Simulation summary

chlorine substituting for oxygen in amorphous InGaZnO4 with a low density of 5.24 g/cm³, O site originally coordinated by Ga (1.82 Å) and two In (2.15 and 2.19 Å) / HSE06 (remark: a learned potential made the glass; not checked against measurements; one site in one model) / reaction energy for filling the oxygen vacancy with ½Cl2 (charge state 0 → +1, Fermi level at the CBM, negative if favorable): -2.44 eV / reaction energy for filling the oxygen vacancy with ½Cl2 (charge state +2 → +1, Fermi level at the CBM, negative if favorable): -3.36 eV
substitutional N on the O site in amorphous In-Ga-O (In:Ga = 2:1), averaged over sites / HISS (remark: a learned potential made the glass; not checked against measurements, and a related check on crystals missed; the sites that gave a value needn't be typical) / reaction energy for filling the oxygen vacancy with ½N2 (charge state 0 → -1, Fermi level at the CBM, negative if favorable): -0.11 eV / reaction energy for filling the oxygen vacancy with ½N2 (charge state +2 → -1, Fermi level at the CBM, negative if favorable): -0.18 eV
nitrogen-on-oxygen substitutional defect in Ga2O3 (amorphous), O site originally coordinated by three Ga atoms at 1.81, 1.89 and 1.90 Å / r2SCAN (remark: a learned potential made the glass; not checked against measurements, and a related check on crystals missed; one site in one model) / reaction energy for filling the oxygen vacancy with ½N2 (charge state 0 → -1, Fermi level at the CBM, negative if favorable): -0.11 eV / reaction energy for filling the oxygen vacancy with ½N2 (charge state +2 → -1, Fermi level at the CBM, negative if favorable): -2.62 eV
substitutional F on the O site in amorphous Ga-Zn-O (Ga:Zn = 1:1), O site originally coordinated by Ga (1.80 Å) and two Zn (1.85 and 1.96 Å) / r2SCAN (remark: a learned potential made the glass; not checked against measurements; one site in one model; includes a lasting rearrangement of the glass) / reaction energy for filling the oxygen vacancy with ½F2 (charge state 0 → +1, Fermi level at the CBM, negative if favorable): -3.70 eV / reaction energy for filling the oxygen vacancy with ½F2 (charge state +2 → +1, Fermi level at the CBM, negative if favorable): -4.79 eV
substitutional N on the O site in amorphous In-Zn-O (In:Zn = 1:2), at an O site with original bond lengths of 1.92, 1.99 and 2.06 Å (Zn–O) and 2.28 Å (In–O) / r2SCAN (remark: a learned potential made the glass; not checked against measurements, and a related check on crystals missed; one site in one model) / reaction energy for filling the oxygen vacancy with ½N2 (charge state 0 → -1, Fermi level at the CBM, negative if favorable): 0.77 eV / reaction energy for filling the oxygen vacancy with ½N2 (charge state +2 → -1, Fermi level at the CBM, negative if favorable): 1.54 eV
O-site Cl dopant in amorphous InGaZnO (In/Ga/Zn = 4/1/1), O site with d(O–Ga) = 2.07 Å and d(O–In) = 2.18, 2.19, 2.20 Å in the defect-free cell / HISS (remark: a learned potential made the glass; not checked against measurements; one site in one model) / reaction energy for filling the oxygen vacancy with ½Cl2 (charge state +2 → +1, Fermi level at the CBM, negative if favorable): -0.80 eV
O-site N dopant in amorphous InGaZnO (In/Ga/Zn = 1/4/1), O site originally coordinated by two Zn (1.96, 1.98 Å), one Ga (2.02 Å) and one In (2.17 Å) / HSE06 (remark: a learned potential made the glass; not checked against measurements, and a related check on crystals missed; one site in one model) / reaction energy for filling the oxygen vacancy with ½N2 (charge state 0 → -1, Fermi level at the CBM, negative if favorable): -0.28 eV / reaction energy for filling the oxygen vacancy with ½N2 (charge state +2 → -1, Fermi level at the CBM, negative if favorable): -0.63 eV
substitutional F on the O site in amorphous In-Zn-O (In:Zn = 1:3), O site originally coordinated by four Zn atoms at 1.92, 1.96, 1.99 and 2.02 Å / HSE06 (remark: a learned potential made the glass; not checked against measurements; one site in one model; includes a lasting rearrangement of the glass) / reaction energy for filling the oxygen vacancy with ½F2 (charge state 0 → +1, Fermi level at the CBM, negative if favorable): -4.84 eV / reaction energy for filling the oxygen vacancy with ½F2 (charge state +2 → +1, Fermi level at the CBM, negative if favorable): -4.12 eV
N on O's site in amorphous Ga-Zn oxide (Ga:Zn = 1:5), at an O site originally bonded to Ga at 1.87 Å, Zn at 2.02 Å, Zn at 2.03 Å, Zn at 2.12 Å / r2SCAN (remark: a learned potential made the glass; not checked against measurements, and a related check on crystals missed; one site in one model) / reaction energy for filling the oxygen vacancy with ½N2 (charge state 0 → -1, Fermi level at the CBM, negative if favorable): -0.12 eV / reaction energy for filling the oxygen vacancy with ½N2 (charge state +2 → -1, Fermi level at the CBM, negative if favorable): 0.25 eV
substitutional F on the O site in amorphous In-Ga-O (In:Ga = 1:5), O site originally coordinated by three Ga atoms at 1.84, 1.84 and 1.92 Å / HSE06 (remark: a learned potential made the glass; not checked against measurements; one site in one model) / reaction energy for filling the oxygen vacancy with ½F2 (charge state 0 → +1, Fermi level at the CBM, negative if favorable): -3.41 eV / reaction energy for filling the oxygen vacancy with ½F2 (charge state +2 → +1, Fermi level at the CBM, negative if favorable): -5.15 eV
N on O's site in amorphous Ga-Zn oxide (Ga:Zn = 1:2), at an O site originally bonded to Ga at 1.85 Å, Zn at 1.97 Å, Zn at 2.02 Å, Zn at 2.12 Å / HISS (remark: a learned potential made the glass; not checked against measurements, and a related check on crystals missed; one site in one model) / reaction energy for filling the oxygen vacancy with ½N2 (charge state 0 → -1, Fermi level at the CBM, negative if favorable): -0.10 eV / reaction energy for filling the oxygen vacancy with ½N2 (charge state +2 → -1, Fermi level at the CBM, negative if favorable): -1.53 eV
O-site F dopant in amorphous InGaZnO (In/Ga/Zn = 3/1/2), O site originally coordinated by three In atoms at 2.09, 2.10 and 2.15 Å / HSE06 (relaxed in HSE06) (remark: a learned potential made the glass; not checked against measurements; one site in one model) / reaction energy for filling the oxygen vacancy with ½F2 (charge state 0 → +1, Fermi level at the CBM, negative if favorable): -4.44 eV / reaction energy for filling the oxygen vacancy with ½F2 (charge state +2 → +1, Fermi level at the CBM, negative if favorable): -3.69 eV